Simulation summary

With DFT-HSE06, we obtain for K2C2 (potassium carbide) (I41/acd) a calculated bandgap of 4.52 eV.
Calculations on SrZrGe2O7 (P21/c) with DFT-HSE06 yield a calculated bandgap of 5.78 eV.